Mg3STe3Zn (space group R3m) by r2SCAN meta-GGA => Debye temperature from elastic constants 226.6 K
Ge2HfPt4Si2Zr2 (space group Immm) by r2SCAN meta-GGA => Debye temperature from elastic constants 344.0 K